Computed values

| Crystal | Space group | Case | Theory | Remark | Calculated energy gap [eV] | experiment |
|---|---|---|---|---|---|---|
| FeBr2 (iron bromide) | - | ultrathin sheet, biaxially strained in plane by +4% | HSE06 | doubtful: the run may have ended in a false, metastable or unconverged electronic or spin state | 0.00 | - |
| pyrite-type PtSb2 | - | under biaxial strain of +1% in the (001) plane | PBE | - | 0.00 | unstrained PtSb2 (Pa-3): band gap = 0.11 eV (single crystal, thermal gap, resistivity) |
| RhCo | P3m1 | +1.2% biaxial strain in the (0001) plane | PBEsol | - | 0.00 | - |
| TiN (titanium nitride) | - | (110) biaxial strain, ε_∥ = +2%, ε_⊥ = 0 | PBE | - | 0.00 | unstrained TiN (rock-salt (B1), Fm-3m): band gap = 0 eV (a metal, no gap) |